Calculated properties

When Bi1 Sb1 Sn2 Te5 (P1) is calculated with TASK, the 589 nm reflectivity is 56.91 %, the index of refraction at 589 nm is 4.158, the optical extinction coefficient at a wavelength of 589 nm is 3.463, the index of refraction at 193 nm is 0.925 and the optical extinction coefficient at a wavelength of 193 nm is 1.261.
When Bi5GeS4 (I4/m) is calculated with DFT-r2SCAN, the volume is 26.6 A^3/atom.
When Cu1 In4 O7 (C2/m) is calculated with DFT-HSE06, the calculated energy gap is 0.00 eV.
We ran SCAN0 on Pb2Zn2S3Te (Amm2) (at 1 GPa) and found that its calculated direct gap Eg,dir is 2.484 eV.
We ran DFT (LDA) on Be1 Cd1 Pb2 S4 (P3m1) and found that its calculated energy gap is 0.67 eV.
When Cr1 Cs1 S7 Sb2 (C2) (spins 120° spiral) is calculated with PBEsol+U, the largest atomic spin magnetic moment is 2.877 Bohr magnetons and the ΔE relative to the FM-initialised state is 1.112 meV per Cr atom.
We ran r2SCAN+rVV10 on Ca3In2O6 (I4/mmm) (on the lattice of Sr3In2O6) and found that its optical absorption threshold at 10 per micron is 3.866 eV, its 589 nm reflectivity is 13.46 %, its index of refraction at 589 nm is 2.159, its optical extinction coefficient at a wavelength of 589 nm is 0.005, its index of refraction at 193 nm is 2.159 and its optical extinction coefficient at a wavelength of 193 nm is 1.060.
We ran PBEsol+DMFT on Fe5Co2Pt (R3m) (+4.5% biaxial strain in the (0001) plane) and found that its calculated energy gap is 0.00 eV.
When Mg3 O8 V2 Zn1 (R3̄m) (+1.2% uniaxial strain along [0001]) is calculated with DFT-PBEsol, the largest atomic spin magnetic moment is 0.964 Bohr magnetons, the strain energy Es is 0.905 meV atom⁻¹ and the uniaxial tensile stress (negative in compression) is 2.569 GPa.
We ran M08-HX on As4 Cd1 Ge1 In2 (I4̄2m) and found that its calculated direct gap Eg,dir is 2.742 eV.
We ran DFT-PBEsol on Ba1 Cl1 Sb1 Sr1 (R3m) and found that its bulk modulus is 23 GPa.
We ran rev-vdW-DF2 on S3 Sb4 (R3̄m) (+1% biaxial strain in the (0001) plane) and found that its calculated energy gap is 0.00 eV.
We ran DFT-PBEsol on CsRbCdNiF6 (F-43m) (spins alternating (111) planes) and found that its net magnetization is 0.00 μB per atom.
When Mn3PtPdNi7 (Pmmm) (at 6 GPa) is calculated with WC, the net magnetization is 1.17 μB per atom.
When Na2SeS (P63mc) (+0.8% biaxial strain in the (10-10) plane) is calculated with DFT-PBEsol, the hole eff. mass (directional harmonic avg.) is 0.653 m_0, the strain energy Es is 0.260 meV atom⁻¹ and the mean in-plane stress (negative in compression) is 0.357 GPa.
When Pt1 Pu1 (Pm3̄m) is calculated with DFT-r2SCAN (remark: doubtful; without LO-TO splitting), the highest Γ-point phonon frequency is 79 cm^-1.